Simulation summary

LAK on r²SCAN geometries run on amorphous InZnO_x (In/Zn = 2/1), Zn atom (bonded to 5 O; 3.91 Å from the defect) at an O vacancy (charge 0; the missing O was bonded to 1 In and 3 Zn; nearest metals Zn at 1.9 Å, In at 2.2 Å, Zn at 2.3 Å, Zn at 2.3 Å and In at 3.3 Å) (remark: such values missed their lab check; a learned potential made the glass; includes a lasting rearrangement of the glass) finished: quadrupole coupling C_Q of ⁶⁷Zn = -22.8 MHz
DFT-r2SCAN run on amorphous GaZnO_x (Ga/Zn = 1/1), Zn atom (bonded to 4 O; 3.28 Å from the defect) at interstitial H (charge -1; as a hydroxyl; nearest metals Ga at 2.4 Å, Zn at 2.5 Å, Zn at 2.5 Å, Ga at 2.8 Å and Ga at 3.0 Å) (remark: such values missed their lab check; a learned potential made the glass; metals trap two of the electrons) finished: quadrupole coupling C_Q of ⁶⁷Zn = 33.2 MHz, field-gradient asymmetry η = 0.81
LAK on r²SCAN geometries run on amorphous In-Ga-Zn oxide (In:Ga:Zn = 2:1:2), Zn atom (bonded to 4 O; 2.31 Å from the defect) at an O vacancy holding one H (charge -1; as H on metal; the missing O was bonded to 2 In and 1 Ga; nearest metals Ga at 1.6 Å, In at 1.6 Å, In at 2.8 Å, Ga at 3.2 Å and Zn at 3.5 Å) (remark: such values missed their lab check; a learned potential made the glass; it may ionize in a larger cell; metals trap two of the electrons, and in HSE06 such forms are almost never as stable as charge +1) finished: quadrupole coupling C_Q of ⁶⁷Zn = -12.8 MHz
r²SCAN with semicore states run on amorphous In-Ga-Zn oxide (In:Ga:Zn = 1:4:1), Zn atom (bonded to 5 O at 1.89 to 2.22 Å), defect-free, quenched sample 5 (remark: such values missed their lab check; a learned potential made the glass) finished: quadrupole coupling C_Q of ⁶⁷Zn = -20.8 MHz
DFT-r2SCAN run on amorphous Ga-Zn oxide (Ga:Zn = 1:5), Zn atom (bonded to 4 O; 3.37 Å from the defect) at an O vacancy (charge 0; the missing O was bonded to 2 Ga and 1 Zn; nearest metals Ga at 1.6 Å, Ga at 1.8 Å, Zn at 2.5 Å, Zn at 3.0 Å and Zn at 3.4 Å) (remark: such values missed their lab check; a learned potential made the glass) finished: quadrupole coupling C_Q of ⁶⁷Zn = 21.2 MHz, field-gradient asymmetry η = 0.37
r²SCAN with semicore states run on a-In–Ga–Zn–O with cation ratio In:Ga:Zn = 1:2:1, Zn atom (bonded to 4 O at 1.91 to 1.97 Å), quenched structure 6, no defects (remark: such values missed their lab check; a learned potential made the glass; the sign means little, as η is near 1) finished: quadrupole coupling C_Q of ⁶⁷Zn = 15.8 MHz
LAK on r²SCAN geometries run on amorphous InGaZnO4 (cooled at 3 K/ps), Zn atom (bonded to 4 O; 2.37 Å from the defect) at interstitial H (charge -1; as a hydroxyl; nearest metals Ga at 2.3 Å, Zn at 2.4 Å, Zn at 2.5 Å, Zn at 2.6 Å and In at 2.6 Å) (remark: such values missed their lab check; a learned potential made the glass; it may ionize in a larger cell; metals trap two of the electrons, and in HSE06 such forms are almost never as stable as charge +1) finished: quadrupole coupling C_Q of ⁶⁷Zn = -11.5 MHz
HSE06 on r²SCAN geometries run on amorphous GaZnO_x (Ga/Zn = 1/2), Zn atom (neighbours O at 1.82, 1.84 and 1.97 Å; nearest metal Zn at 2.75 Å; 2.13 Å from the defect) at an O vacancy (charge +2; the missing O was bonded to 2 Ga and 2 Zn; nearest metals Zn at 2.1 Å, Ga at 2.5 Å, Ga at 2.6 Å, Ga at 2.6 Å and Zn at 2.7 Å) (remark: such values missed their lab check; a learned potential made the glass) finished: quadrupole coupling C_Q of ⁶⁷Zn = 53.6 MHz, field-gradient asymmetry η = 0.63
DFT-r2SCAN run on a-In–Ga–Zn–O with cation ratio In:Ga:Zn = 1:3:6, Zn atom (bonded to 4 O and 1 H; to 4 O without the defect; 1.90 Å from the defect) at interstitial H (charge -1; as H on metal; nearest metals In at 1.8 Å, Zn at 1.9 Å, Zn at 2.5 Å, Zn at 3.0 Å and Zn at 3.0 Å) (remark: such values missed their lab check; a learned potential made the glass; usually not the lowest form at this charge) finished: quadrupole coupling C_Q of ⁶⁷Zn = 15.1 MHz, field-gradient asymmetry η = 0.60
HSE06 on r²SCAN geometries run on a-In–Ga–Zn–O with cation ratio In:Ga:Zn = 1:1:4, Zn atom (bonded to 4 O; to 5 O without the defect; 2.47 Å from the defect) at an O vacancy (charge 0; the missing O was bonded to 2 Ga and 2 Zn; nearest metals Ga at 1.5 Å, Ga at 1.6 Å, Zn at 2.5 Å, Zn at 2.8 Å and Zn at 3.3 Å) (remark: such values missed their lab check; a learned potential made the glass; includes a lasting rearrangement of the glass) finished: quadrupole coupling C_Q of ⁶⁷Zn = -15.0 MHz
r²SCAN with semicore states run on amorphous InZnO_x (In/Zn = 1/5), Zn atom (bonded to 4 O at 1.96 to 2.04 Å) (the higher in coupling of 2 such), quenched structure 6, no defects (remark: such values missed their lab check; a learned potential made the glass) finished: quadrupole coupling C_Q of ⁶⁷Zn = 32.3 MHz
LAK on r²SCAN geometries run on amorphous In-Ga-Zn oxide (In:Ga:Zn = 3:2:1), Zn atom (bonded to 5 O at 1.90 to 2.33 Å), defect-free, quenched sample 6 (remark: such values missed their lab check; a learned potential made the glass) finished: quadrupole coupling C_Q of ⁶⁷Zn = 22.9 MHz